{"formula": "baddeleyite-type HfO2", "case": "O_i center, charge +1, spin 1/2, about C1 symmetry, nucleus: Hf with 7 O at 2.04 to 2.29 Å, 3.58 Å from the atom with the most spin", "xc": "HSE06 hybrid DFT", "remark": "the isotropic part lacks core polarization", "A_iso(¹⁷⁷Hf) [MHz]": -4.85, "axial part (A∥ − A_iso)/2 of the ¹⁷⁷Hf hyperfine tensor [MHz]": -0.08}